Calculated properties

| Crystal | Case | Functional | Remark | Lower limit of log10 of the uptake rate on oxidised Mo over that on SiOCH (150 °C) | Lower limit of log10 of the uptake rate on oxidised Mo over that on SiOCH (250 °C) | Upper limit of log10 of the uptake rate on oxidised Mo over that on SiOCH (150 °C) | Upper limit of log10 of the uptake rate on oxidised Mo over that on SiOCH (250 °C) |
|---|---|---|---|---|---|---|---|
| amorphous MoO3 with 4.1 OH per nm² (a model of molybdenum's native oxide) versus methylated amorphous SiO2 (a model of SiOCH), with 2.8 Si-CH3 and 1.4 OH per nm² | initial uptake of bis(ethylcyclopentadienyl)ruthenium with no inhibitor, precursor at 10 Pa | transition-state theory on HSE06-D3(BJ)//r2SCAN+rVV10 (no better than guessing on published processes) | r2SCAN+rVV10 missed its lab check on sticking probabilities; first steps on ideal surfaces, not a film's selectivity; one patch of a glass that a learned potential made; the limits are for a further step that takes 1 s or no time; the slab may have a lower form; this approach missed its lab check on selectivity; uptake on SiOCH may be too high | 19.5 | 13.1 | 22.8 | 18.4 |